With DFT-HSE06, we obtain for Hf on Al's site next to N on O's site in α-Al2O3 (R-3c) (in its lowest form at each charge) (remark: not checked against measurements) a P_min (q = 0), lowest principal value of the elastic dipole tensor P_ij (P > 0 for expansion) of 16.9 eV, an intermediate eigenvalue of the elastic dipole tensor in charge state 0 (positive for lattice expansion) of 20.6 eV and a highest principal component of the elastic dipole tensor, P_max (charge state 0, positive for expansion of the host) of 22.2 eV. With r2SCAN+rVV10, we obtain for the band of the bend of OH bonded to three La (the 4th highest in wavenumber of 4 such; one mode per cell) at the reacting site before the step O-H* + HfCl4 → O-HfCl3* + HCl on La2O3(0001) (hexagonal, hydroxylated, 10.0 OH/nm²) (1.2 nm² cell) (remark: such values missed their lab check in r2SCAN+rVV10; one of several forms of this termination) a ν̃_harm of 501 1/cm. With one-shot HSE06 on r2SCAN+rVV10 orbitals and geometries, we obtain for a free-standing (111) film of 6 cation layers cut from polar orthorhombic (Pca21) Hf0.5Zr0.5O2 (polar axis c, Hf and Zr in alternate planes, with 1 × (OH⁻ added on the positive face and H⁺ added on the negative face), doped with 1 Sr for Hf and 1 O vacancy per 45 Å² cell, dopants in the outermost cation layer at the polarization's positive face) (remark: not checked against measurements; includes a lasting rearrangement of the host; sensitive to the arrangement of H; the k-mesh can miss a band edge) an ionisation energy E_I on the P+ side of 6.72 eV, an ionisation potential at the negatively polarised face of 7.03 eV, an electron affinity of the positive polar surface of 1.11 eV, an electron affinity E_vac − E_C on the side with negative bound polarization charge of 1.42 eV and a calculated band gap E_g (counting any surface states) of 5.6 eV. With rev-vdW-DF2, we obtain for CH3O adsorbed on the Hf/N-terminated HfN(100) surface (remark: this method missed its lab check) a formation energy w.r.t. CH4(g) + H2O(g) + H2(g) of -0.74 eV. With ωB97M-V/SMD//B3LYP-D4, we obtain for the aqueous cleavage of the Si-O bond of SiF3-OSiH3 (a cluster model of SiO2) by acid hydrolysis with H3O⁺ (1 further explicit water, etchant at 1 mol/L, associative path) (remark: this method missed its lab check; with so few waters the separated reactants lie too high, so the etchant seems too reactive) a ΔE_elec of the reactant complex vs. separated reactants of -13.1 kJ/mol, an E_el(TS1, Si-O formation) − E_el(separated reactants) of 15.8 kJ/mol, an electronic energy of the first intermediate (adduct) relative to the separated reactants of 7.3 kJ/mol, an electronic energy of the second transition state (2 hydrogen transfers) with respect to the isolated reactants of 37.1 kJ/mol, an electronic energy of the third saddle point (Si-O breaking) relative to the separated-reactant limit of 19.1 kJ/mol and a ΔE_el(separated reactants → product complex) of 5.2 kJ/mol. With ωB97M-V with measured sublimation enthalpies, we obtain for the reaction 5/3 AlH3(N(CH3)3)(g) + WBr5(g) → W(s) + 5/3 AlBr3(g) + 5/3 N(CH3)3(g) + 5/2 H2(g) (remark: this method missed its lab check) an enthalpy of reaction at 298 K of -5.12 eV. With DFT-r2SCAN, we obtain for the bcc Mo Σ11 (113)[1-10] symmetric tilt grain boundary containing Cr (one solute atom per 0.99 nm²) (remark: only its sign was checked against measurements) a change in ideal work of separation per segregant atom, Rice-Wang thermodynamic model, segregant remaining at its as-fractured site (negative if embrittling) of 0.11 eV and a W_sep(segregated) − W_sep(clean), as-cleaved solute position of 0.02 J/m^2. Calculations on iPrOH adsorbed on fluorinated monoclinic ZrO2(-111), with 18.0 F per nm² (coverage 0.75 per nm², intact) with r2SCAN+rVV10 (remark: the surface is metastable, as it has a lower form; a bond of the surface opens) yield an E_def,surf of 0.64 eV, an E(adsorbate in adsorbed geometry) − E(relaxed free adsorbate) of 0.09 eV, an interaction energy between the deformed adsorbate and the deformed surface of -2.19 eV and a nonlocal dispersion contribution to the adsorption energy of -0.33 eV. With LAK on r2SCAN geometries, we obtain for an O atom (bonded to 2 Ga and 1 Zn; 3.14 Å from the defect) at an O vacancy (charge 0; the missing O was bonded to 2 Ga and 1 Zn; nearest metals Ga at 1.5 Å, Ga at 1.6 Å, Zn at 2.4 Å, Ga at 3.3 Å and Zn at 3.5 Å) in amorphous oxide with a metal composition of In:Ga:Zn = 1:3:6 (remark: such values missed their lab check; a learned potential made the glass) a ¹⁷O QCC (C_Q) of 4.17 MHz. With LAK on r2SCAN geometries, we obtain for a hydroxyl's H at interstitial H (charge -1; with two electrons trapped on metals) in amorphous In-Ga oxide (In:Ga = 1:2) (remark: such values missed their lab check, which had only other elements; a learned potential made the glass; some sites may ionize in a larger cell; some sites aren't minima in HSE06; most sites include a lasting rearrangement of the glass; most sites are probably less stable than at charge +1) an average absolute value of C_Q(²H) across the 4 O–H sites whose O has 2 In and 1 Ga bonded neighbors of 0.228 MHz, an average absolute value of C_Q(²H) across the 11 O–H sites whose O has 1 In and 1 Ga bonded neighbors of 0.248 MHz and an average absolute value of C_Q(²H) across the 7 O–H sites whose O has 1 In and 2 Ga bonded neighbors of 0.217 MHz. With binary-encounter-Bethe (BEB) theory on Hartree-Fock orbitals with an ωB97M-V threshold, we obtain for gaseous PMe2(NiPr2) (name: (diisopropylamino)dimethylphosphine) (remark: not checked against measurements) an electron energy at the ionization cross section maximum of 74 eV. Calculations on the NH3-aided water scission of the Si-O bond in Si(OH)3-OH, in the aqueous phase (3 further explicit waters, etchant at 1 mol/L, associative path) with LC-ωPBE-D3(BJ)/SMD//B3LYP-D4 (remark: this method missed its lab check) yield a G_rel of the product complex (25 °C, reference: infinitely separated reactants) of 27.5 kJ/mol.